Calculated properties

crystal & symmetry & case & functional & remark & result \\
\hline
Y12Ni6Cd(110) surface & Im-3 & - & the study of a molecule's splitting in DFT (RPBE, on a path from the gas that only a learned potential relaxed) & on (110) & dissociative adsorption barrier of gas-phase H2O (RPBE) 0.00 eV \\
TaWB2 & Amm2 & (111) surface & RPBE & on the TaB side of (111), with the saddle 0.16 eV below the gas & dissociative adsorption barrier of gas-phase H2O (RPBE) 0.00 eV \\
YZr3N4(021) surface & Cmmm & - & RPBE & on (021), with the saddle 0.32 eV below the gas & dissociative adsorption barrier of gas-phase H2O (RPBE) 0.00 eV \\
NiRh3Zn4 & P4/mmm & (110) surface & RPBE & on (110), O next to Ni, H to Rh & dissociative adsorption barrier of gas-phase H2O (RPBE) 0.72 eV; RPBE activation energy for H2O* dissociation 0.81 eV; RPBE energy of the H2O dissociation transition state relative to the gas-phase molecule and clean surface 0.719 eV \\
Mn3Fe2Si3 & P63/mcm & (0001) surface & RPBE & on (0001), O next to Fe, H to Fe and Mn & dissociative adsorption barrier of gas-phase H2O (RPBE) 0.36 eV; RPBE activation energy for H2O* dissociation 0.89 eV; RPBE energy of the H2O dissociation transition state relative to the gas-phase molecule and clean surface 0.36 eV \\
MnPt & P4/mmm & (101) surface & RPBE & on (101), O next to Mn, H to Pt & dissociative adsorption barrier of gas-phase H2O (RPBE) 0.38 eV; RPBE activation energy for H2O* dissociation 0.60 eV; RPBE energy of the H2O dissociation transition state relative to the gas-phase molecule and clean surface 0.38 eV; final-state energy E_FS for H2O dissociation (adjacent fragments, RPBE) -0.46 eV \\
HfTa2N4(201) surface & C2/m & - & RPBE & on (201), with the saddle 0.01 eV below the gas & dissociative adsorption barrier of gas-phase H2O (RPBE) 0.00 eV \\
Rh7Sn3(11-2) surface & C2/m & - & RPBE & on (11−2), next to Rh & dissociative adsorption barrier of gas-phase H2O (RPBE) 0.83 eV; RPBE activation energy for H2O* dissociation 0.95 eV; RPBE energy of the H2O dissociation transition state relative to the gas-phase molecule and clean surface 0.833 eV \\